Within HSE06 on r2SCAN geometries, a Ga atom (bonded to 4 O at 1.83 to 1.87 Å) in melt-quenched amorphous InGaZnO₄ (quench rate 270 K/ps) (defect-free, quenched sample 3) (remark: such values missed their lab check; a learned potential made the glass; the sign means little, as η is near 1) is found to have a quadrupole coupling C_Q of ⁷¹Ga of -15.8 MHz.